Crystal  System  Method  Result
α-Al2O3  Ni at an interstitial site, charge +3, spin 1/2, about Ci symmetry, nucleus: Al with 6 O at 1.82 to 2.06 Å, 3.72 Å from the atom with the most spin, mean of 2 alike  PBEsol on HSE06 geometries  ²⁷Al CQ 3.11 MHz; Voronoi atomic spin population ρ 0.004 electrons
wurtzite AlN  defect pair of Si at the Al position and Ti at the Al position, charge 0, spin 1, about C1 symmetry, nucleus: Al with 4 N at 1.83 to 1.97 Å, 3.14 Å from the atom with the most spin  HSE06  ²⁷Al CQ 6.29 MHz; asymmetry parameter of the electric-field-gradient (EFG) tensor 0.77; Voronoi atomic spin population ρ 0.006 electrons; Ns↑ − Ns↓ in the atom's PAW sphere 0.002 electrons; atomic p spin population ρp (PAW sphere) 0.002 electrons